DFT results

| compound | case | theory | remark | result |
|---|---|---|---|---|
| CCHCO* dissociation into CHC* and CO* on Co(0001) | - | optB88-vdW//rev-vdW-DF2 | not checked against measurements | ΔE$_r$ (each adsorbed species calculated separately) -0.74 eV |
| reaction MoCp2* + H* → Mo(Cp)* + CpH* on Mo(321) | - | r2SCAN+rVV10//rev-vdW-DF2 | this method puts whole depositions too far uphill | ΔE$_r$ (each adsorbed species calculated separately) 0.72 eV |
| Al(CH$_3$CH(CH$_2$)CH$_3$)(Me-amd)_ad → Al(Me-amd)_ad + CH$_3$CH(CH$_2$)CH$_3$_ad on an Al$_3$Sc(111) slab with a mixed Al/Sc top layer | Me-amd: N,N'-dimethylacetamidinate | r2SCAN+rVV10//rev-vdW-DF2 | this method puts whole depositions too far uphill | ΔE$_r$ (each adsorbed species calculated separately) 0.32 eV |
| Si$_{0.5}$Ge$_{0.5}$(100)-(2×1) slab with every dimer atom bonded to a single H | etch step H(g) → H (on the site's own Si), with the surface's Ge-Si (the named bond) parted (the first reaction of H• near the Si-Ge back bond of (*Ge)2SiH2; once the site has reacted with 1 H2), initial bond lengths at one Si site: Si–H 1.49 and 1.49 Å, Si–Ge 2.38 and 2.38 Å, cell area 1.22 nm² | HSE06-D3(BJ)//r2SCAN+rVV10 | not checked against measurements; one random arrangement of the alloy | ΔE$_{rxn}$ (separated reactants → product) -1.16 eV |
| amorphous SiO2 with 4.1 OH per nm² | reaction [C4H12NSi]* + Ru(dmbd)(CO)3 → [C4H12NSi]Ru(dmbd)(CO)2* + CO (Ru(dmbd)(CO)3 = tricarbonyl(2,3-dimethylbutadiene)ruthenium) at a full inhibitor layer of bis(dimethylamino)dimethylsilane (bound by SiMe2(NMe2)2 + H* → SiC4H12N* + C2H7N; 2.1 per nm²), less one molecule per cell,, 1.45 nm² cell | r2SCAN+rVV10 | not checked against measurements; one patch of a glass that a learned potential made; the reference layer relaxed to a lower form; the slab has a lower form | ΔE$_r$ for forming the adsorbed products from the non-interacting reactants 0.77 eV; reaction energy including product desorption, relative to the separated reactants 0.97 eV |
| TiN(111) + 1 ML O (next-layer N sites) + 1/3 ML H (on O) | reaction O-H* + MoO2Cl2 → O-MoOCl2(OH)* at a full inhibitor layer of trimethoxy(propyl)silane (bound by Si(nPr)(OMe)3 + H* → SiC5H13O2* + CH4O; 1.8 per nm²), slab cell with a surface area of 1.62 nm² | rev-vdW-DF2//r2SCAN+rVV10 | not checked against measurements | ΔE$_r$ for forming the adsorbed products from the non-interacting reactants -0.72 eV |
| the reaction (CH3)3CNH2* → (CH3)3CNH* + H* on Si-terminated tetragonal MoSi2(112) | - | rev-vdW-DF2 | not checked against measurements | ΔE$_r$ (each adsorbed species calculated separately) -0.36 eV |
| the reaction SiClF3* → SiF3* + Cl* on Si-terminated MnP-type RhSi(011) (axes b < a < c) | - | r2SCAN+rVV10//rev-vdW-DF2 | not checked against measurements | ΔE$_r$ (each adsorbed species calculated separately) -1.30 eV |
| reaction Mo((CH3)3CNH)(NH2)* + H* → Mo(NH2)* + (CH3)3CNH2* on Mo/N-terminated β-Mo2N(001) | - | r2SCAN+rVV10//rev-vdW-DF2 | this method puts whole depositions too far uphill; the program warned about an electronic state | ΔE$_r$ (each adsorbed species calculated separately) 1.07 eV |
| the reaction Ru(CH2CHCHCH2)(CO)3* + O* → Ru(CO)3* + CH2CHCHCH2O* on Ru(0001) | - | RPBE//rev-vdW-DF2 | this method puts whole depositions too far uphill | ΔE$_r$ (each adsorbed species calculated separately) 0.67 eV |
| amorphous Al$_2$O$_3$ with 7.2×10¹⁴ OH/cm² | reaction Ti(NMe2)4 → TiC8H24N4(H)* (in which the surface's O-H bond parts, with what it took from the surface in brackets; Ti(NMe2)4 = tetrakis(dimethylamido)titanium), slab cell with a surface area of 1.11 nm² | HSE06-D3(BJ)//r2SCAN+rVV10 | not checked against measurements; one patch of a glass that a learned potential made; the slab has a lower form | ΔE$_r$ for forming the adsorbed products from the non-interacting reactants -2.11 eV |
| monoclinic ZrO$_2$($\bar{1}$11) ALD starting surface with 4.5 bridging hydroxyls (OH) per nm² | reaction OH* + CF3COOH → O2CCF3* + H2O (surface group's replacement), lateral cell area of 1.33 nm² | HSE06-D3(BJ)//r2SCAN+rVV10 | not checked against measurements; the product isn't quite the equation's | E$_{rxn}$ (separated products vs. separated reactants) -1.04 eV; pre-desorption reaction energy, from separated reactants to adsorbed products -1.97 eV; desorption energy of the volatile product 0.93 eV |
| elementary step SiF₂I₂* + * → SiFI₂* + F* on CoSi₂(111) with Si termination | - | optB88-vdW//rev-vdW-DF2 | not checked against measurements | ΔE$_r$ (each adsorbed species calculated separately) -0.54 eV |
| WOCl$_4$* + Si(CH$_3$)$_3$* → WOCl$_3$* + SiCl(CH$_3$)$_3$* on W(110) | - | RPBE//rev-vdW-DF2 | this method puts whole depositions too far uphill | ΔE$_r$ (each adsorbed species calculated separately) -0.46 eV |
| the reaction IrF6* + B* → IrF5* + BF* on Ir(111) | - | optB88-vdW//rev-vdW-DF2 | this method puts whole depositions too far uphill | ΔE$_r$ (each adsorbed species calculated separately) -2.81 eV |
| elementary step Al(CH$_3$)$_3$Cl* + Rh(CO)$_2$* → Al(CH$_3$)$_2$Cl* + Rh(CH$_3$)(CO)$_2$* on Al/Rh-terminated RhAl(110) | - | RPBE//rev-vdW-DF2 | this method puts whole depositions too far uphill; a pose with a barely broken bond is lower | ΔE$_r$ (each adsorbed species calculated separately) -0.43 eV |